DFT results

crystal & system & theory & remark & E_seg vs. substitutional solute in bulk CuAl2 (E_seg < 0: segregation favored) [eV] \\
\hline
substitutional Zr on the Al sublattice at the (211) twin boundary in θ-CuAl2 & substituting on the most open Al site, one solute atom per 0.74 nm² & DFT (r2SCAN) & not checked against measurements & 0.13 \\